Computed values

HBr adsorbed on the clean α-Al2O3(1-102) surface, coverage 0.82 per nm², reacted: split into Br (on Al) and H (on O), 1 Br-H bond opened by HSE06-D3//r²SCAN+rVV10 (remark: not checked against measurements; other products may be lower) -> energy of reactive adsorption from the gas phase, negative for exothermic adsorption -2.13 eV
amorphous InGaZnO4 (cooled at 270 K/ps), In atom (neighbours O at 2.08, 2.16 and 2.25 Å; nearest metal Ga at 3.14 Å; 3.79 Å from the defect) with the most spin in its sphere at an O vacancy holding one H (charge 0; as H on metal; the missing O was bonded to 2 In, 1 Ga and 1 Zn; nearest metals Ga at 1.8 Å, Zn at 2.0 Å, In at 2.3 Å, In at 3.6 Å and In at 3.7 Å) by HSE06 on r²SCAN geometries (remark: a learned potential made the glass; this form is never the stable one in HSE06) -> site-projected s spin magnetisation (PAW sphere) 0.228 electrons, l = 1 projected spin population in the atom's PAW augmentation sphere 0.058 electrons, atomic d spin population ρd within the PAW radius 0.007 electrons
Ga2O3 [R-3c], corundum-type structure, in shear on (0001) along [-1100], other stresses relaxed by DFT-r2SCAN (remark: not checked against measurements; approximate; only a few wavevectors were tested) -> true stress at the onset of the first instability (elastic) 10.9 GPa, shear strain (engineering) at the first loss of stability 14.3 %
gallium(III) nitride [P63mc], knocked-on nitrogen atom, WZ, PKA coordinated by 4 Ga, 192 atoms, 0 K, [-0.37 1 -0.63 0.32] recoil, 20° to a PKA→bonded neighbor vector, impact parameter b = 0.7 Å for Ga 1.8 Å downrange by r²SCAN molecular dynamics (remark: not checked against measurements; may depend on the k-points and the cell's size) -> displacement threshold energy Ed for creating a stable defect of any kind 28.4 eV, displacement threshold energy Ed for creating a Frenkel pair of any atom 28.4 eV
a shorted capacitor of polar (Pca21) Hf0.5Zr0.5O2 (001) between Mo(110) electrodes, 8 cation planes thick, ordered alloy, bcc Mo strained to fit the film, abrupt single-domain model, polarization counted from cubic fluorite, with Ta in place of all the outermost cations and 1/2 O added for each outermost cation at its top interface, polarized away from the top interface by r²SCAN+rVV10 (remark: not checked against measurements) -> shift in the top-electrode electron injection barrier, referenced to the stoichiometric interface 0.56 eV
COH adsorbed on Si-terminated ZrSi2(021) (c < a < b) by RPBE//rev-vdW-DF2 (remark: the same calculation in rev-vdW-DF2 missed its lab check) -> E_form (ref. CH4(g), H2O(g), H2(g)) 2.47 eV
CH2CHNCH2* → CH2NCHCH* + H* on the Al-terminated Ni2Al3(10-11) surface by harmonic transition-state theory on optB88-vdW//rev-vdW-DF2 (remark: the same calculation in rev-vdW-DF2 missed its lab check on barriers) -> log₁₀ of the forward rate constant kf (s⁻¹) at 200 °C 1.5, log₁₀ of the forward rate constant kf (s⁻¹) at 300 °C 3.5, log₁₀ of the forward rate constant kf (s⁻¹) at 400 °C 5.0, log10 of the reverse rate constant in s⁻¹ at 300 °C, per site at unit coverages 3.8, log10 of the reaction probability per gas-surface collision at 300 °C 0.0
surface reaction HCOOH_ads → HCOO_ads + H_ads on Rh(211) with 9.4 × 10¹⁴ cm⁻² of preadsorbed CO, A = 1.07 nm² by rev-vdW-DF2 (remark: not checked against measurements) -> reaction energy at infinite separation of the adsorbed species 0.24 eV
aqueous equilibrium [Sr(C2H6O7P2)(H2O)5] + 2 H2O ⇌ [Sr(C2H5O7P2)(H2O)7]⁻ + H⁺, ligand, in any protonation state: 1-hydroxyethane-1,1-diphosphonate by r²SCAN-D4/SMD//B3LYP-D4 with 12 explicit outer waters (remark: the same calculation in ωB97M-V/SMD missed its lab check; the method's mean absolute error on like measurements is 2.6 log units) -> acid dissociation constant (pKa) at 25 °C 6.5
bare, siloxane-bridged (0001) surface of α-quartz SiO2, reaction Ta(NMe2)5 → Ta(NMe2)4* + NMe2* (dissociative adsorption), simulation cell of area 1.44 nm² by HSE06-D3(BJ)//r²SCAN+rVV10 (remark: not checked against measurements; another bond may react more easily; may be largely strain) -> ΔE_rxn (separated reactants → product) 2.57 eV
gaseous NbCl5(py), name: pentachloro(pyridine)niobium by binary-encounter-Bethe (BEB) theory on G0W0 levels//ωB97X-D3(BJ) (remark: not checked against measurements) -> electron-impact total ionization cross section (TICS) at 100 eV 34.0 Å², electron-impact total ionization cross section (TICS) at 200 eV 26.5 Å², electron-impact total ionization cross section (TICS) at 500 eV 15.3 Å², electron-impact total ionization cross section (TICS) at 1000 eV 9.22 Å²
amorphous In-Zn oxide (In:Zn = 1:3), Zn atom (bonded to 5 O at 1.97 to 2.29 Å), defect-free, quenched sample 7 by r²SCAN with semicore states (remark: such values missed their lab check; a learned potential made the glass) -> ⁶⁷Zn NQCC (C_Q) -21.4 MHz
the reaction chd* → cyclo[CH2CHCHCHCHCH]* + H* on Mo(110) precovered with 10.7 F per nm², 1.12 nm² cell, chd: 1,3-cyclohexadiene by harmonic transition-state theory on optB88-vdW//rev-vdW-DF2 (remark: the same calculation in rev-vdW-DF2 missed its lab check on clean surfaces' barriers; the layer has a lower arrangement that the search missed; the layer rearranges into a higher form than its reference, and a lower one may exist; any barrier to entering the layer is left out; may be too fast, as any rise to the separated fragments isn't counted) -> base-10 logarithm of the reaction probability per incident gas molecule at 300 °C, if not blocked by the layer 0.0
third transition state along the aqueous HF2⁻ etching pathway of silicon, modeled as Si-Si bond cleavage in the Si(OH)3-SiF3 cluster, 3 further explicit waters, etchant at 1 mol/L, associative path; at this point: Si-O forms and 2 H transfers by ωB97M-V/SMD//B3LYP-D4 -> IAO charge on the central Si atom 1.97 e, q_IAO(leaving Si) 1.35 e
In-Zn-O in the amorphous phase (In:Zn at. ratio 1:1), Zn atom (bonded to 4 O; 3.46 Å from the defect) at an O vacancy (charge 0; the missing O was bonded to 1 In and 2 Zn; nearest metals Zn at 1.7 Å, In at 1.8 Å, Zn at 2.3 Å, Zn at 3.4 Å and Zn at 3.5 Å) by DFT-r2SCAN (remark: not checked against measurements; a learned potential made the glass; the structure isn't a minimum in HSE06; with the core hole its sign may differ) -> initial-state Zn 1s binding energy relative to the average for zinc in the defect-free film 0.38 eV, initial-state Zn 1s core-level shift (CLS) from the same atom's binding energy in the pristine structure 0.06 eV
Ru monomer at an A step (square microfacet) on Ru(0001), with Ni at every third edge site by r²SCAN+rVV10 (remark: functionals disagree on its spin; the slab's magnetism may be an artefact; the added element's arrangement is assumed) -> ΔE(terrace → step foot) -1.052 eV